1. CsKSe3 (Cmc21): DD-RSH-CAM with spin-orbit coupling calculated excess of the least direct gap over the band gap by DD-RSH-CAM 0.13 eV
2. Au2InTe3 (Cc, No. 9), (021) surface plane: r2SCAN+rVV10 (remark: perhaps lowered by a distortion) surface energy 0.39 J/m2
3. Zr3Co3Tl (Cmcm, No. 63): PBEsol with the coupling to phonons Sommerfeld coefficient γ 19.42 mJ/(mol K²)
4. Sc4AsS3 (R-3m, No. 166), spin-orbit: if heavy: phonons alone in r2SCAN, at 300 K phonon-limited resistivity at 300 K 31.76 μΩ cm, mean free path of electrons at 300 K in r2SCAN, with any correction for spin-orbit coupling 4.6 nm
5. Sc3GaC (Pm-3m, No. 221): r2SCAN bulk modulus 108 GPa
6. Y4N3 (R-3m, No. 166): r2SCAN phonon-limited resistivity at 300 K along the best direction 21.44 μΩ cm
7. half-Heusler ThPtSn: Boltzmann equation in r2SCAN share of the lattice thermal conductivity that is tunnelling between modes at 300 K by the Boltzmann equation in r2SCAN 2.25 %, ratio of the best direction's lattice thermal conductivity to the worst's at 300 K by the Boltzmann equation in r2SCAN 1.00, lattice thermal conductivity in its worst direction at 300 K by the Boltzmann equation in r2SCAN 4.09 W/(m K), mean width of the phonons, as a share of their frequency, at 300 K by the Boltzmann equation in r2SCAN 1.25 %, mean lattice thermal conductivity at 300 K by the Boltzmann equation in r2SCAN 4.09 W/(m K)
8. SbO(AsO4) (P212121, No. 19): r2SCAN density 4.61 g/cm³, energy above competing phases -77 meV/atom, cohesive energy 4.19 eV/atom
9. FeV3(PO4)6 (R3, No. 146), (10-14) surface plane: r2SCAN+U surface energy 0.99 J/m2
10. double perovskite NiMnSc2O6, temperature: 300, mass of: Sc, mass: 88.9: Boltzmann equation in r2SCAN+U, with Sc's mass set to 88.9 (remark: without scattering by spins) mean lattice thermal conductivity at 300 K by the Boltzmann equation in r2SCAN+U, with one element's mass changed 4.10 W/(m K), lattice thermal conductivity in its best direction at 300 K by the Boltzmann equation in r2SCAN+U, with one element's mass changed 4.49 W/(m K), lattice thermal conductivity in its worst direction at 300 K by the Boltzmann equation in r2SCAN+U, with one element's mass changed 3.55 W/(m K), ratio of the best direction's lattice thermal conductivity to the worst's at 300 K by the Boltzmann equation in r2SCAN+U, with one element's mass changed 1.27, mean lattice thermal conductivity with one isotope of each element at 300 K by the Boltzmann equation in r2SCAN+U, with one element's mass changed 4.11 W/(m K), lattice thermal conductivity along a at 300 K by the Boltzmann equation in r2SCAN+U, with one element's mass changed 4.26 W/(m K)
11. Pd4Ga3Ge (R3, No. 146): revTPSS volume 14.6 Å³/atom
12. ZrCuGe (Pnma, No. 62): phonons alone in r2SCAN, at 300 K mean free path of electrons at 300 K in r2SCAN, with any correction for spin-orbit coupling 6.0 nm, phonon-limited resistivity at 300 K in r2SCAN, with any correction for spin-orbit coupling 34.34 μΩ cm
13. Li4UO5 (I4/m, No. 87), temperature: 300: Boltzmann equation in PET-OMat, on a structure that the potential relaxed and DFT didn't mean width of the phonons, as a share of their frequency, at 300 K by the Boltzmann equation in a learned potential 12.74 %
14. delafossite LaCuO2, temperature: 300, mass of: Cu, mass: 197.0: Boltzmann equation in the hybrid HSE06, with Cu's mass set to 197 mean lattice thermal conductivity at 300 K by the Boltzmann equation in HSE06, with one element's mass changed 14.01 W/(m K), lattice thermal conductivity in its best direction at 300 K by the Boltzmann equation in HSE06, with one element's mass changed 20.82 W/(m K), lattice thermal conductivity in its worst direction at 300 K by the Boltzmann equation in HSE06, with one element's mass changed 10.61 W/(m K), ratio of the best direction's lattice thermal conductivity to the worst's at 300 K by the Boltzmann equation in HSE06, with one element's mass changed 1.96, mean lattice thermal conductivity with one isotope of each element at 300 K by the Boltzmann equation in HSE06, with one element's mass changed 14.42 W/(m K), mean width of the phonons, as a share of their frequency, at 300 K by the Boltzmann equation in HSE06, with one element's mass changed 2.69 %
15. CaNi3Cu2 (P6/mmm, No. 191): revTPSS net magnetic moment 0.00 μB/atom
16. HgCd2Te2Se (I-4m2, No. 119), wavelength: 850, thickness: 600, diameter: 5, bias: 1.2, gap: HSE06, bands: hse06, hole mobility: 27: AMSET (on HSE06's bands) (remark: with an input set by hand) mobility of electrons in the photodiode 959.6 cm²/(V s)
17. KZnP (P63/mmc, No. 194): a model fitted to full electron-phonon transport (PBEsol, on bands fitted to HSE06's) best power factor with electrons, as a mean over directions, by a model fitted to full matrix elements 6.0 μW/(cm K²)
18. SrZnO2 (strontium zinc oxide) (Pnma, No. 62): r2SCAN+rVV10 largest acousto-optic figure of merit for longitudinal sound 0.96 10⁻¹⁵ s³/kg, largest Brillouin figure n⁷p²/ρv 31.4 10⁻⁹ m² s/kg, change of the mean refractive index with pressure 0.92 10⁻³ per GPa, largest stress-optic coefficient 4.60 per TPa
19. K2MnSe2 (Ibam, No. 72), temperature: 300: Boltzmann equation in the hybrid HSE06 (remark: without scattering by spins) mean lattice thermal conductivity at 300 K by the Boltzmann equation in HSE06 0.987 W/(m K), lattice thermal conductivity in its worst direction at 300 K by the Boltzmann equation in HSE06 0.68 W/(m K), ratio of the best direction's lattice thermal conductivity to the worst's at 300 K by the Boltzmann equation in HSE06 1.99
20. MoSi2-type Zr2Pd (I4/mmm, No. 139): r2SCAN, with independent particles film's extinction coefficient k at 193 nm 2.31, film's refractive index n at 193 nm 1.23, thickness for an optical density of 3 at 193 nm 48 nm
21. Sm3Ge2Si2 (Immm, No. 71): r2SCAN formation energy -0.85 eV/atom
22. Fe3GaSi2 (P-3m1, No. 164): Meep, on r2SCAN wire-grid extinction ratio at 365 nm 23.6 dB, wire-grid transmittance at 365 nm 65 %
23. MnFe3Al4 (I4/mmm), j: 1.0, double counting: fixed, bands: r2scan, kelvin: 600: r2SCAN+DMFT at 600 K with J = 1 eV and a fixed double counting, paramagnetic, with an assumed rate for phonons paramagnet's resistivity at 600 K by DMFT 77 μΩ cm, paramagnet's Seebeck coefficient at 600 K by DMFT 0.0 μV/K
24. Li2ZnF4 (C2/m, No. 12): r2SCAN density 3.24 g/cm³, energy above competing phases 28 meV/atom, cohesive energy 4.04 eV/atom
25. CdAl4As4S (Cm): r2SCAN shear modulus 36 GPa, Young's modulus 91 GPa
26. Hg2SnGeAs4 (I-4): r2SCAN+rVV10 width of the hyperbolic range of photon energy 0.00 eV, chroma C* 4, lightness L* 68, redness a* 4, yellowness b* -2, share of sunlight that a flat surface absorbs 57 %
27. Sr2La2MgTi3O12 (P1, No. 1): G0W0@r2SCAN, with spin-orbit coupling where it matters, averaged at 300 K, over all directions mean electron mass by G0W0 0.955 mₑ
28. Ti3GaC (Pm-3m, No. 221): r2SCAN, with independent particles film's extinction coefficient k at 193 nm 2.61, film's refractive index n at 193 nm 1.19
29. Nb2Cr2C3 (R-3m, No. 166), without spin polarization: r2SCAN shear modulus 73 GPa, Young's modulus 201 GPa
30. SbTeSe3 (P-1): r2SCAN+rVV10 formation energy -0.08 eV/atom
31. Tb2H4Se (R-3m, No. 166): r2SCAN density 7.50 g/cm³, energy above competing phases -6 meV/atom
32. marcasite FeTe2 (Pnnm), (110) surface, no spin: r2SCAN surface energy 1.02 J/m2